Q: What does r²SCAN+rVV10 give for 1,2,4-triazole adsorbed on α-cristobalite SiO2(101) with 2.4 OSiMe3 and 2.4 OH per nm² (coverage 0.61 per nm², intact) (remark: distant slab atoms move, so it may depend on the cell's size; one of several forms of this termination)?
A: The shortest H···N hydrogen-bond distance (surface O-H donor) is 1.73 Å, the largest change in N-H bond length on adsorption is 0.017 Å, the largest change in C-N bond length on adsorption is -0.009 Å and the largest Δd(N-N) on adsorption is -0.004 Å.